DFT results

At the r²SCAN level, Cd1 S3 Zn2 (Cmc2$_{1}$, orthorhombic) (remark: doubtful: it includes the strain energy of another functional's geometry) shows an energy of mixing from CdS and ZnS in the P63mc structure of 3.464 meV/atom. According to PBE0, Cd1 S6 Zn5 (P31m, trigonal) (remark: doubtful: it includes the strain energy of another functional's geometry) has an energy of mixing from CdS and ZnS in the P63mc structure of 6.461 meV/atom.